Calculated properties

According to DFT (r2SCAN), the O atom (of those within 4 Å) whose 1s level changes most at an O vacancy (charge 0) in amorphous In-Ga-O with In:Ga = 3:1 (remark: such values missed their lab check; a learned potential made the glass; some sites may ionize in a larger cell; some sites aren't minima in HSE06; some sites include a lasting rearrangement of the glass) has an average absolute ¹⁷O quadrupole coupling constant C_Q for 28 sites of 3.86 MHz, a smallest magnitude of C_Q = e²qQ/h for ¹⁷O among 28 sites of 1.17 MHz, a maximum absolute nuclear quadrupole coupling constant C_Q of oxygen-17 among 28 sites of 6.86 MHz, a ¹⁷O NQCC (C_Q) magnitude scatter (1σ, N = 28 sites) of 1.68 MHz, an average absolute ¹⁷O quadrupole coupling constant C_Q for the 10 sites where O is bonded to 2 In and 1 Ga of 5.06 MHz and an average absolute ¹⁷O quadrupole coupling constant C_Q for the 3 sites where O is bonded to 2 In and 2 Ga of 2.42 MHz.
According to HSE06 on r2SCAN geometries, the O atom (of those within 4 Å) whose 1s level changes most at an O vacancy (charge 0) in amorphous In-Ga-Zn-O (In:Ga:Zn = 1:3:6) (remark: such values missed their lab check; a learned potential made the glass; some sites may ionize in a larger cell; some sites include a lasting rearrangement of the glass) has an average absolute ¹⁷O quadrupole coupling constant C_Q for 33 sites of 3.56 MHz, a smallest magnitude of C_Q = e²qQ/h for ¹⁷O among 33 sites of 1.54 MHz, a maximum absolute nuclear quadrupole coupling constant C_Q of oxygen-17 among 33 sites of 5.97 MHz, a ¹⁷O NQCC (C_Q) magnitude scatter (1σ, N = 33 sites) of 1.41 MHz and an average absolute ¹⁷O quadrupole coupling constant C_Q for the 3 sites where O is bonded to 1 Ga and 2 Zn of 4.94 MHz.
At the DFT (r2SCAN) level, a hydroxyl's O at interstitial H (charge +1) in non-crystalline InGaZnO4 (remark: such values missed their lab check; a learned potential made the glass; some sites aren't minima in HSE06; some sites include a lasting rearrangement of the glass) shows an average absolute ¹⁷O quadrupole coupling constant C_Q for 66 sites of 5.61 MHz, a smallest magnitude of C_Q = e²qQ/h for ¹⁷O among 66 sites of 3.66 MHz, a maximum absolute nuclear quadrupole coupling constant C_Q of oxygen-17 among 66 sites of 7.81 MHz and a ¹⁷O NQCC (C_Q) magnitude scatter (1σ, N = 66 sites) of 0.94 MHz.
At the DFT (r2SCAN) level, a hydroxyl's O at an O vacancy holding two H (charge +2) in amorphous Ga-Zn-O with Ga:Zn = 1:2 (remark: such values missed their lab check; a learned potential made the glass; some sites include a lasting rearrangement of the glass) shows an average absolute ¹⁷O quadrupole coupling constant C_Q for 7 sites of 5.46 MHz, a smallest magnitude of C_Q = e²qQ/h for ¹⁷O among 7 sites of 4.32 MHz, a maximum absolute nuclear quadrupole coupling constant C_Q of oxygen-17 among 7 sites of 6.32 MHz and a ¹⁷O NQCC (C_Q) magnitude scatter (1σ, N = 7 sites) of 0.77 MHz.
According to HSE06 on r2SCAN geometries, the O atom (of those within 4 Å) whose 1s level changes most at an O vacancy (charge 0) in amorphous In-Ga-O with In:Ga = 2:1 (remark: such values missed their lab check; a learned potential made the glass; some sites may ionize in a larger cell; some sites aren't minima in HSE06; some sites include a lasting rearrangement of the glass) has an average absolute ¹⁷O quadrupole coupling constant C_Q for 29 sites of 3.82 MHz, a smallest magnitude of C_Q = e²qQ/h for ¹⁷O among 29 sites of 1.68 MHz, a maximum absolute nuclear quadrupole coupling constant C_Q of oxygen-17 among 29 sites of 6.54 MHz, a ¹⁷O NQCC (C_Q) magnitude scatter (1σ, N = 29 sites) of 1.21 MHz, an average absolute ¹⁷O quadrupole coupling constant C_Q for the 4 sites where O is bonded to 2 In and 1 Ga of 5.20 MHz and an average absolute ¹⁷O quadrupole coupling constant C_Q for the 6 sites where O is bonded to 2 In and 2 Ga of 3.67 MHz.
At the LAK on r2SCAN geometries level, the O atom (of those within 4 Å) whose 1s level changes most at an O vacancy holding one H (charge -1; with two electrons trapped on metals) in amorphous Ga-Zn-O with Ga:Zn = 2:1 (remark: such values missed their lab check; a learned potential made the glass; some sites may ionize in a larger cell; some sites include a lasting rearrangement of the glass) shows an average absolute quadrupolar coupling constant C_Q of O-17, 7 sites bonded to 3 Ga of 4.95 MHz and an average absolute ¹⁷O quadrupole coupling constant C_Q for the 4 sites where O is bonded to 1 Ga and 2 Zn of 4.16 MHz.
According to HSE06 on r2SCAN geometries, a hydroxyl's O at an O vacancy holding two H (charge +2) in amorphous In-Ga-Zn-O (In:Ga:Zn = 2:1:1) (remark: such values missed their lab check; a learned potential made the glass; some sites include a lasting rearrangement of the glass) has an average absolute ¹⁷O quadrupole coupling constant C_Q for 8 sites of 5.90 MHz, a smallest magnitude of C_Q = e²qQ/h for ¹⁷O among 8 sites of 4.64 MHz, a maximum absolute nuclear quadrupole coupling constant C_Q of oxygen-17 among 8 sites of 6.67 MHz and a ¹⁷O NQCC (C_Q) magnitude scatter (1σ, N = 8 sites) of 0.80 MHz.